Simulation summary

clean (111) facet of Cu, reaction Hf(NEtMe)4 → C12H31HfN4* + H* (by C-H scission; Hf(NEtMe)4 = tetrakis(ethylmethylamido)hafnium) at a full inhibitor layer of acetic acid (bound by AcOH → C2H3O2* + ½ H2; 6.7 per nm²), supercell area of 1.48 nm² | r²SCAN+rVV10 (remark: the inhibitors move aside, over an unknown barrier) | Bader atomic charge of the Cu atom taking part in the reaction, at the transition state 0.12 e | Bader atomic charge of the C atom taking part in the reaction, at the transition state 0.51 e | Bader atomic charge of the H atom taking part in the reaction, at the transition state -0.21 e